trigonal ordered Ga0.5Al0.5N (space group No. 156), under biaxial strain of +3% in the (0001) plane by GGA-PBEsol => computed band gap 2.42 eV